Simulation summary

When AuBr3Rb4 [#65] is calculated with r2SCAN meta-GGA, the lattice constant a is 9.829 Å, the lattice constant b is 13.88 Å and the lattice constant c is 4.897 Å.
We ran HSEsol on NaCl-type plutonium monotelluride and found that its largest spin moment on one atom is 5.309 μB.
When a (001) slab of C3Ti2V2 [#12] (4.9 Å film) is calculated with DFT (PBEsol), the surface energy is 2.75 J/m2.
We ran HSE06 hybrid DFT on a Se_O center (site 1 of 3) in thortveitite-type calcium pyroarsenate (1 in 21) (remark: doubtful: the cell's symmetry or starting geometry may have kept it from a lower structure) and found that its mean distance from the doped site to its 2 nearest neighbours is 2.589 Å.